{"compound": "TS3 (Si–N hydrolysis assisted by H₃PO₄, Si nitride model cluster Si(OH)₃-NHSiF₃, aqueous phase)", "system": "3 further explicit waters, etchant at 1 mol/L, associative path; at this point: Si-N breaks", "method": "ωB97M-V/SMD//B3LYP-D4", "Wiberg bond order (WBO) of the silicon–nitrogen bond to the leaving group": 0.23, "IAO-derived charge of the silicon center [e]": 1.88, "IAO charge on the leaving N [e]": -1.01}
{"compound": "acetylacetonate release IrO(acac)* → IrO* + acac* on iridium (100)", "system": "acac: acetylacetonate", "method": "r2SCAN+rVV10//rev-vdW-DF2", "remark": "this method puts whole depositions too far uphill", "surface reaction energy ΔE, each adsorbate in its own cell [eV]": -1.05}
{"compound": "GaAlAs₂ (P-4m2) containing 1.4×10²¹ Mg atoms/cm³ in place of 12.5% of the Ga atoms", "system": "ordered alloy, neutral dopants in a periodic supercell, undoped r2SCAN lattice parameters, without SOC", "method": "LAK on r2SCAN geometries", "remark": "not checked against measurements", "conduction band edge shift ΔEc on doping (lowest split level) [eV]": 0.059, "spectral weight of the lowest level formed by splitting of the conduction band edge Ec [%]": 49, "energy of the second-lowest split conduction-band-edge level in the doped crystal relative to the undoped edge [eV]": 0.423, "CB-edge spectral weight in the 2nd-lowest split level [%]": 36}
{"compound": "amorphous In-Ga-Zn oxide (In:Ga:Zn = 1:2:1)", "system": "H atom (of a hydroxyl; nearest O at 0.972 and 2.10 Å; its O has Ga at 1.96 Å (which has 5 O), Ga at 2.22 Å (5 O), In at 2.29 Å (4 O)) at interstitial H (charge -1; as a hydroxyl; nearest metals Ga at 2.5 Å, Ga at 2.5 Å, Ga at 2.8 Å, In at 2.8 Å and In at 3.0 Å)", "method": "HSE06 on r2SCAN geometries", "remark": "such values missed their lab check, which had only other elements; a learned potential made the glass; it may ionize in a larger cell; metals trap two of the electrons, and in HSE06 such forms are almost never as stable as charge +1; includes a lasting rearrangement of the glass", "²H quadrupole coupling C_Q (eQV_zz/h) [MHz]": 0.278, "electric-field-gradient (EFG) asymmetry η": 0.00}
{"compound": "tetragonal TiAlN₂", "space_group": "I4₁/amd", "system": "chromium substituting for aluminum, alloy with an ordered atomic arrangement", "method": "RPBE on r2SCAN geometries", "atomic magnetic moment of chromium [μB]": 1.67}
{"compound": "bond scission in CH₃NH* yielding CH₃N* + H* on Si-terminated HfSi(210) (axes chosen so that b < c < a)", "method": "optB88-vdW//rev-vdW-DF2", "remark": "the same calculation in rev-vdW-DF2 missed its lab check", "activation energy (Ea) relative to the adsorbed reactant state [eV]": 0.82}
{"compound": "cubic BN", "system": "beryllium substituting for boron paired with magnesium substituting for boron, charge -1, spin 1/2, about Cs symmetry, nucleus: N with 4 B at 1.54 to 1.57 Å, 2.31 Å from the atom with the most spin, mean of 2 alike", "method": "r2SCAN on HSE06 geometries", "remark": "in a test radical the isotropic part was over 25% off the all-electron value", "a_iso(¹⁴N) [MHz]": 7.47, "¹⁴N anisotropic hyperfine constant b (A∥ = a + 2b) [MHz]": 3.71}
{"compound": "orthorhombic RhSi", "space_group": "Pnma", "system": "bound C–vacancy pair, with the vacancy on the Rh site,, C surrounded by 4 Si and 1 Rh, with matrix Si pushed off the lattice sites", "method": "PBEsol on rescaled r2SCAN geometries", "remark": "not checked against measurements", "interstitial C–vacancy binding energy without zero-point correction (positive = attractive) [eV]": 1.77, "trapping energy of interstitial carbon at the vacancy (positive if trapping is favourable, including r2SCAN zero-point energy) [eV]": 1.77}
{"compound": "hexagonal NbB₂", "space_group": "P6/mmm", "system": "bismuth diffusing by the vacancy mechanism, replacing niobium, with a niobium-site vacancy as its partner", "method": "r²SCAN", "remark": "this method missed its lab check; the ideal crystal is unstable in this method", "activation energy for diffusion with a frozen-in vacancy concentration [eV]": 5.32}
{"compound": "isolated Bi adatom on Hf(0001) at an A step (square microfacet)", "method": "r2SCAN+rVV10", "remark": "this method missed its lab check on metal adatoms; the program warned about an electronic state; the slab's magnetism may be an artefact", "E_ads at the step foot (vs. free atom, negative = bound) [eV]": -4.737}
{"compound": "gas-phase dissociative ionization e⁻ + BCl2(NEt2) → BCl(NEt2) + Cl⁺ + 2 e⁻", "method": "CCSD(T)//ωB97X-D3(BJ)", "remark": "not checked against measurements", "thermodynamic threshold energy at 0 K [eV]": 18.06}
{"compound": "reaction Ru(cyclo[CCHCHCHCH])(Cp)* → Ru(Cp)* + cyclo[CCHCHCHCH]* on Ru(0001)", "method": "harmonic transition-state theory on rev-vdW-DF2", "remark": "this method missed its lab check on barriers; an adsorbate's ring lies on the surface, and has nearly left its metal", "log10 of the forward rate constant in s⁻¹ at 200 °C": 4.9, "log10 of the forward rate constant in s⁻¹ at 300 °C": 6.3, "log10 of the forward rate constant in s⁻¹ at 400 °C": 7.4}
{"compound": "lone H atom on freestanding monolayer h-BN hosting a 21.8° tilt boundary of 5–7 rings with homonuclear B–B bonds", "system": "inequivalent top and bottom sides of the relaxed defect, top assigned to one of them by convention", "method": "rev-vdW-DF2 on r2SCAN+rVV10 geometries", "remark": "barely checked against measurements", "atomic binding energy at the strongest binding site (free-atom reference, exothermic positive) [eV]": 1.55, "E_ads(½ H₂) at the deepest site [eV]": 0.87, "energy relative to an adatom on the pristine sheet, at its deepest site [eV]": -1.48}
{"compound": "α-AlF3(01-12) at its sixfold site", "system": "reaction Al* + F* + Zn(C2H5)2(g) → Al(C2H5)* + ZnF(C2H5)(g) at a top Al atom (originally bonded to 6 F), 1.92 nm² cell", "method": "r2SCAN+rVV10", "remark": "not checked against measurements", "energy change on ligand uptake [eV]": 0.88}
{"compound": "amorphous SiOₓ with x = 1.5 (modelled as Si44O66)", "system": "one triplet O2 molecule, at one cell's bottleneck, in a ring of 6 Si and 6 O atoms, centred 1.99 Å from the nearest atom of the undisturbed glass, closest contact O to O 2.37 Å", "method": "r2SCAN+rVV10", "remark": "the glass is a bond-switching model; the search can miss sites where the gas takes an electron or reacts", "hopping distance for the barrier crossing [angstrom]": 6.7, "largest net host-atom displacement for the hop across the barrier [angstrom]": 0.1, "single-hop migration barrier from the shallower site (coarser settings) [eV]": 1.38, "migration energy Em for that individual jump from its deeper side, computed with coarser settings [eV]": 1.39}
{"compound": "breaking of the Ga-As bond in a cluster model of GaAs, Ga(OH)₂(H₂O)-AsH₂, on reaction with HF in the aqueous phase", "system": "plus 4 explicit H2O, etchant conc. 1 M, route beginning with attachment of the incoming group to the metal", "method": "ωB97M-V/C-PCM//B3LYP-D4", "remark": "this method missed its lab check; in ωB97M-V/SMD it lies below a neighboring minimum, so is no barrier from that side; includes the metal's uptake of water; the metal may hold too few waters", "ΔG‡ for Ga-As bond cleavage via TS3 measured from the separated reactants at 25 °C [kJ mol⁻¹]": -2.3}
{"compound": "β-Si₃N₄(0001) with 6.0 NH₂/nm² and 6.0 NH/nm²", "system": "band of the bend of NH bonded to two Si (the 3rd highest in wavenumber of 3 such; one mode per cell) at the reacting site after the step N-H* + SiMe3Cl → N-SiMe2Cl* + CH4, supercell cross-section 1.5 nm²", "method": "rev-vdW-DF2", "remark": "not checked against measurements; the product may have lower forms", "per-cell infrared absorption intensity for light polarized normal to the surface [km/mol]": 0.6}
{"compound": "amorphous InGaZnO_x (In/Ga/Zn molar ratio 3/1/1)", "system": "In atom (bonded to 6 O; 3.41 Å from the defect) at interstitial H (charge -1; as a hydroxyl; nearest metals Zn at 2.4 Å, In at 2.6 Å, Ga at 2.6 Å, In at 2.7 Å and In at 2.9 Å)", "method": "r²SCAN", "remark": "such values missed their lab check, which had only other elements; a learned potential made the glass; metals trap two of the electrons, and in HSE06 such forms are almost never as stable as charge +1; includes a lasting rearrangement of the glass", "¹¹⁵In NQCC (C_Q) [MHz]": 340, "electric-field-gradient (EFG) asymmetry η": 0.62}
{"compound": "Si-rich hydrogenated amorphous silicon nitride (a-SiN:H, 13 at.% H, Si₅₂N₅₆H₁₆ supercell)", "system": "one HF molecule", "method": "r2SCAN+rVV10", "remark": "not checked against measurements; the glass is a bond-switching model; for the intact gas, which may also react with the glass", "dissolution energy at the most favourable site (referenced to the free gas, negative for binding, 5-cell median) [eV]": -0.67, "dissolution energy at the most favorable site including zero-point energy (referenced to the free gas, negative for binding, median across 5 cells) [eV]": -0.61}
{"compound": "a single Cr adatom on Si(111), with one F on each top Si atom", "method": "r2SCAN+rVV10", "remark": "an idealized termination", "nearest-neighbour distance to F at the saddle point for the most facile hop [angstrom]": 2.11, "adatom height at the transition state of the easiest hop, relative to the clean surface's outermost atom [angstrom]": 0.17, "adatom local spin magnetic moment, magnitude, by Hirshfeld analysis at the saddle of the minimum-barrier hop [μB]": 4.47}
{"compound": "zinc-blende GaAs", "space_group": "F-43m", "system": "gallium-on-arsenic antisite defect paired with oxygen substituting for arsenic, ground-state configuration in each charge state", "method": "HSE06", "remark": "the spin is unsure", "defect relaxation volume in charge state +1 at EF = E_VBM [Å3]": -5.5, "ΔV_rel (q = +1, EF = EC) [Å3]": 13.4, "minimum dE_f/dε over defect orientations for biaxial tensile strain in the (001) plane, q = +1, EF at the VBM [meV/%]": 6, "largest (most positive) strain derivative of the formation energy among defect orientations, (001) biaxial tension, charge state +1, Fermi level at the valence band maximum [meV/%]": 46, "rate of change of the formation energy with uniaxial-stress tensile strain along [110], q = +1, Fermi energy at the valence band edge, lowest value over orientations [meV/%]": -60, "maximum strain derivative of the defect formation energy over orientations, uniaxial tension along [110], charge state +1, Fermi level at the VBM [meV/%]": 93}
{"compound": "the gas-phase protolysis W(OH)F5 + H2O → W(OH)2F4 + HF", "method": "PBE0-D3(BJ)//ωB97X-D3(BJ)", "remark": "the same calculation in ωB97M-V missed its lab check on activation energies", "activation enthalpy at 298 K relative to the separated reactants on the singlet surface [kJ mol⁻¹]": 58.2}
{"compound": "TS2 structure on the Zn–S cleavage pathway of Zn(OH)(H₂O)₂-SH (a molecular model of ZnS) reacting with HF in water", "system": "3 further explicit waters, etchant at 1 mol/L, a path on which the metal first binds the new group; at this point: Zn-S breaks", "method": "ωB97M-V/SMD//B3LYP-D4", "Wiberg bond order (WBO) of the zinc–sulfur bond to the leaving group": 0.05, "IAO-derived charge of the zinc center [e]": 1.56, "IAO charge on the leaving S [e]": -0.82}
{"compound": "In-Ga-O in the amorphous phase (In:Ga at. ratio 3:1)", "system": "O atom (neighbours Ga at 1.91 Å (which has 4 O), In at 2.25 Å (5 O), In at 2.26 Å (5 O), In at 2.53 Å (6 O); 3.18 Å from the defect) at an O vacancy (charge +2; the missing O was bonded to 2 In and 2 Ga; nearest metals Ga at 2.3 Å, In at 2.3 Å, Ga at 2.4 Å, In at 2.6 Å and Ga at 3.4 Å)", "method": "LAK with a full core hole on r2SCAN geometries", "remark": "such values missed their lab check; a learned potential made the glass; includes a lasting rearrangement of the glass", "O K-edge onset energy relative to that of the same atom in the defect-free cell [eV]": 0.61, "O K-edge XANES centroid shift (same atom, with defect minus without) [eV]": -0.24}